DFT results

Calculations on the reaction O-Mn(EtCp)* + NH3 → O-Mn(NH2)* + EtCpH (co-reactant's ligand exchange; following O-H* + Mn(EtCp)2 → O-Mn(EtCp)* + EtCpH; the grafted Mn is bonded to one O and one OH of the surface) on hydroxylated α-cristobalite SiO2(101) with 4.9 single silanols per nm² (in-plane supercell area 1.63 nm²) with RPBE//r2SCAN+rVV10 (remark: r2SCAN+rVV10 missed its lab check on barriers; a lower path may exist; other bonds change too) yield a ΔE‡_rev (adsorbed products) of 1.39 eV.
With HSE06-D3(BJ)//r2SCAN+rVV10 with a ωB97M-V cluster correction, we obtain for the etch step (*N)2SiF2 + H2O(g) → (*N)SiF2(OH) + *NH (H2O breaking the Si-N back bond; once the site has reacted with 1 HF; the site also has a dative bond to *NH2) on (0001)-oriented β-Si3N4 capped with F and NH at respective areal densities of 6.0 and 6.0 per nm² (A_cell = 1.50 nm²) (remark: r2SCAN+rVV10 missed its lab check on barriers; a higher saddle may lie on the way; a lower path may exist; other bonds change too) a reverse barrier of 1.94 eV.